{"formula": "Cs3Cr2I9", "sg": "P6_3/mmc", "xc": "r2SCAN+U+rVV10", "E(VB) − E(VB−1) in the spin channel of the valence-band maximum [eV]": 0.00}
{"formula": "Pd3AgB", "sg": "Pm-3m", "xc": "DFT (r2SCAN)", "K_0 [GPa]": 162}